Calculated properties

hybrid DFT (HSE06) run on AgScSe2 (R-3m) finished: calculated band-gap energy = 1.88 eV
r2SCANh run on ZnBe₄(CN₂)₅ (P4₂/mmc) finished: calculated band-gap energy = 3.70 eV